{"formula": "B6GaHf2", "sg": "P6/mmm, No. 191", "xc": "DFT-HSE06", "average volume per atom [A^3/atom]": 10}
{"formula": "TaRu3", "sg": "I4/mmm", "xc": "SCAN+rVV10", "average volume per atom [A^3/atom]": 14}